According to transition-state theory on HSE06-D3(BJ)//r²SCAN+rVV10, the reaction O-H* + Hf(NMe2)4 → O-Hf(NMe2)3* + HNMe2 (Hf(NMe2)4 = tetrakis(dimethylamido)hafnium) at a full inhibitor layer of acetic acid (bound by AcOH + OH* → C2H3O2* + H2O; 0.7 per nm²) on methylated amorphous SiO₂ with 2.8 Si-CH₃/nm² and 1.4 OH/nm² (model of SiOCH) (cell footprint 1.45 nm², gas pressure set to 10 Pa) (remark: not checked against measurements; from a constrained structure, not a true saddle; one patch of a glass that a learned potential made; the slab may have a lower form; the top may be a constrained point on the way into the layer; with estimated vibrations) has a log10(r_net / s⁻¹) per site at 150 °C, competing reactions neglected of -2.0, a log10(r_net / s⁻¹) per site at 250 °C, competing reactions neglected of -2.7 and a log10(r_net / s⁻¹) per site at 350 °C, competing reactions neglected of -3.1.